r2SCAN meta-GGA predicts that interstitial F in Ti4Ge3Si [P21/m] has an E_bind (single F interstitial) of 1.03 eV, a relaxation volume Ω_rel of an interstitial fluorine atom of 10.7 Å³ and a difference in total cell magnetic moment (with minus without one interstitial F atom) of 0.00 μ_B.

r2SCAN meta-GGA predicts that the point defect F_i in Ti3SiN [Cmcm] has an E_bind (single F interstitial) of 2.46 eV, a relaxation volume Ω_rel of an interstitial fluorine atom of 7.7 Å³ and a difference in total cell magnetic moment (with minus without one interstitial F atom) of 0.00 μ_B.

r2SCAN meta-GGA predicts that interstitial F in WC-type VN [P-6m2] has an E_bind (single F interstitial) of -1.67 eV, a relaxation volume Ω_rel of an interstitial fluorine atom of 10.7 Å³ and a difference in total cell magnetic moment (with minus without one interstitial F atom) of 0.00 μ_B.

r2SCAN meta-GGA gives interstitial F in Fe2Pt [I41/amd] an E_bind (single F interstitial) of 2.09 eV, a relaxation volume Ω_rel of an interstitial fluorine atom of 9.1 Å³ and a difference in total cell magnetic moment (with minus without one interstitial F atom) of 0.56 μ_B.

r2SCAN meta-GGA predicts that the point defect F_i in Sn15Pr4Sr [P4/mmm] (remark: sensitive to the k-mesh) has an E_bind (single F interstitial) of 3.41 eV.

r2SCAN meta-GGA gives the point defect F_i in MgB9N [R-3m] an E_bind (single F interstitial) of 0.35 eV, a relaxation volume Ω_rel of an interstitial fluorine atom of 8.5 Å³ and a difference in total cell magnetic moment (with minus without one interstitial F atom) of 0.00 μ_B.

r2SCAN meta-GGA gives the point defect F_i in Ni19Y3B10 [C2/m] an E_bind (single F interstitial) of 2.14 eV, a relaxation volume Ω_rel of an interstitial fluorine atom of 8.4 Å³ and a difference in total cell magnetic moment (with minus without one interstitial F atom) of 0.00 μ_B.

DFT (PBEsol) predicts that the point defect F_i in Zr5C3N2 [R-3m] has an E_bind (single F interstitial) of 0.28 eV, a relaxation volume Ω_rel of an interstitial fluorine atom of 10.9 Å³ and a difference in total cell magnetic moment (with minus without one interstitial F atom) of 0.00 μ_B.